DFT results

[DFT (r2SCAN)] TlZnPO4 (space group P21): maximum polar LO phonon wavenumber = 1117 cm⁻¹